rhombohedral ordered GaP0.2As0.6Sb0.2 (11-20) surface (space group R3m), 4.0-Å-thick slab by HSE06 → calculated E_g (direct) 2.396 eV
monoclinic In5NP3As (010) surface (space group Cm), 4.0-Å-thick slab by MS1 → calculated E_g (direct) 2.070 eV
rhombohedral CaZrO3 (calcium zirconium trioxide) (space group R-3), (10-11) surface plane, 9.2-Å-thick slab by TASK (remark: doubtful: the result may have an error that comes from the set-up or the analysis) → calculated E_g (direct) 5.200 eV
tetragonal AgZn2GaO4 (100) surface (space group I-42m), 4.8-Å-thick slab by HSE06 → calculated E_g (direct) 2.252 eV
Zn3STe2 (space group Imm2) by HSE06 → calculated E_g (direct) 1.977 eV
orthorhombic Cd2OSe (space group Cmc2_1) by HSE06 (remark: doubtful) → calculated E_g (direct) 0.400 eV
rhombohedral Sr2AuN (11-20) surface (space group R-3m), 5.7-Å-thick slab by HSE06 → calculated E_g (direct) 0.452 eV
CaAl2Si2-type BaMg2As2 (11-20) surface (space group P-3m1), 8.9-Å-thick slab by HSE06 → calculated E_g (direct) 1.902 eV
monoclinic ordered PbS0.75Se0.25 (010) surface (space group P2_1/m), 6.3-Å-thick slab by PBEsol → calculated E_g (direct) 0.976 eV
hexagonal ordered Sn0.5Ge0.5 (10-10) surface (space group P6_3mc), 3.7 Å thick hydrogen-passivated film by r²SCAN → calculated E_g (direct) 1.447 eV
monoclinic ZrSi2O6 (001) surface (space group C2/c), 10.2-Å-thick slab by HSE06 → calculated E_g (direct) 5.428 eV
LaIrO4 (space group P21/c), (001) surface, 3.7 Å film by BEEF-vdW → calculated E_g (direct) 0.790 eV